DFT results

reaction Ru(Me-amd)2* + O* → Ru(Me-amd)* + CH3NC(CH3)(O)NCH3* on Ru(10-15), Me-amd: N,N'-dimethylacetamidinate | RPBE//rev-vdW-DF2 (remark: the saddle is only one stage's, and another may be higher; the barrier may be too low, as DFT didn't follow the whole path; the barrier may be far too high, as the path may not begin at the reactant's lowest pose; DFT didn't follow the whole path) | activation barrier from reactants adsorbed at infinite separation: 2.20 eV
MoO(HCl)N* → MoON* + HCl* on the Mo/N-terminated β-Mo2N(001) surface | optB88-vdW//rev-vdW-DF2 (remark: this method puts whole depositions too far uphill) | reaction energy E_rxn, non-interacting separate adsorbates: 0.10 eV
monoclinic (P21/c) ZrO2 with Ba on 3.12% of the cation sites and compensating vacancies on 1.56% of the O sites, clamped to the polar phase's (111) plane at +1% biaxial strain, in its own lowest orientation, one quasi-random Zr31BaO63 cell | r²SCAN+rVV10 (remark: not checked against measurements) | mean static k value at fixed strain: 21.6 | zero-frequency out-of-plane permittivity, strain-clamped, with long axis roughly 55° and twofold axis roughly 55° from the film normal and the normal in the obtuse monoclinic angle: 23.3 | mean optical dielectric constant: 5.03 | minimum principal value of the static relative permittivity tensor at fixed strain: 19.3 | intermediate principal component of the static permittivity tensor (clamped): 21.9 | largest principal static relative permittivity ε^S: 23.5
the gas-phase dissociation W(PF3)2⁻ → W(PF3)⁻ + PF3 | ωB97M-V//ωB97X-D3(BJ) (remark: not checked against measurements; a ground state's spin is unsure) | reaction energy for dissociation at 0 K: 2.06 eV
wurtzite Al0.75Sc0.25N with 6.25% Ca on the cation sublattice compensated by V_N on 2.08% of N sites, stress-free, one quasi-random Al33Sc12Ca3N47 cell, single domain | HSE06 (remark: not checked against measurements) | piezoelectric stress constant e33: 2.75 C/m2 | piezoelectric stress constant e31: -0.56 C/m2 | piezoelectric stress constant e15: -0.33 C/m2 | piezoelectric stress constant e31,f of a clamped thin film: -2.12 C/m2
InGaZnO4 (amorphous, low density, 4.75 g/cm³), Zn atom (bonded to 4 O; 4.00 Å from the defect) at an O vacancy holding one H (charge -1; as H on metal; the missing O was bonded to 2 In and 1 Ga; nearest metals Ga at 1.9 Å, In at 2.0 Å, In at 3.1 Å, Zn at 3.1 Å and In at 3.8 Å) | r²SCAN (remark: such values missed their lab check; a learned potential made the glass; it may ionize in a larger cell; metals trap two of the electrons, and in HSE06 such forms are almost never as stable as charge +1) | C_Q(⁶⁷Zn): -14.9 MHz | EFG asymmetry parameter η: 0.55
a-SiO2 with a surface OH coverage of 4.1 per nm², reaction O-H* + SiH2I2 → O-SiHI2* + H2, 1.45 nm² cell, gas at 10 Pa | transition-state theory on ωB97M-V//r²SCAN+rVV10 (remark: r2SCAN+rVV10 missed its lab check on sticking probabilities; one patch of a glass that a learned potential made; the slab has a lower form; with estimated vibrations) | log10 of the rate constant from the adsorbed state in s⁻¹ at 250 °C: -2.7
wurtzite Al0.75Sc0.25N with 12.5% Zn on the cation sublattice compensated by V_N on 4.17% of N sites, stress-free, one quasi-random Al30Sc12Zn6N46 cell | r²SCAN (remark: the same calculation in r2SCAN+rVV10 missed its lab check) | ε∞ perpendicular to c: 5.08 | high-frequency dielectric constant parallel to the c axis: 5.35
reaction MoO2Cl2(g) + 3 SiH4(g) → Mo(s) + SiCl2(g) + 2 SiO(g) + 6 H2(g) | RPBE//rev-vdW-DF2 (remark: this method missed its lab check, putting depositions too far uphill) | electronic contribution to the reaction energy: 3.37 eV | ΔrG at 200 °C, pi = 1 bar for every gas: 0.11 eV | ΔrG at 300 °C, pi = 1 bar for every gas: -0.51 eV | ΔrG at 400 °C, pi = 1 bar for every gas: -1.14 eV
clean (110) surface of tungsten, reaction WCl5 → WCl4* + Cl* at a full inhibitor layer of acetylacetone (enol) (bound by Hacac → C5H7O2* + ½ H2; 2.7 per nm²), less one molecule per cell,, 1.48 nm² cell | optB88-vdW//r²SCAN+rVV10 (remark: not checked against measurements) | ΔETS (vs. separated reactants): -5.28 eV | reaction barrier from the adsorbed state: 0.26 eV | energy change of reaction from isolated reactants to adsorbed products: -5.27 eV
amorphous In-Zn oxide (In:Zn = 1:1), O atom (bonded to 1 In and 2 Zn; 3.95 Å from the defect) at interstitial H (charge -1; as a hydroxyl; nearest metals Zn at 2.7 Å, In at 2.7 Å, In at 2.8 Å, Zn at 2.8 Å and In at 3.0 Å) | HSE06 on r²SCAN geometries (remark: such values missed their lab check; a learned potential made the glass; it may ionize in a larger cell; metals trap two of the electrons, and in HSE06 such forms are almost never as stable as charge +1; includes a lasting rearrangement of the glass) | NQCC C_Q for ¹⁷O: 3.53 MHz
substrate-free 1L 2H-MoSe2 with one S adatom | HSE06 (remark: such sites, shapes and spins missed their lab check) | spin magnetic moment per supercell, charge state 0: 0.0 μB | nearest-neighbor distance of the S atom (to Se) in the 0 charge state: 2.08 Å | height of the S atom above the outermost atomic plane (q = 0): 1.99 Å | net Bader charge of S in the 0 charge state: -0.39 e | spin magnetic moment per supercell, charge state -1: 1 μB | nearest-neighbor distance of the S atom (to Se) in the -1 charge state: 2.10 Å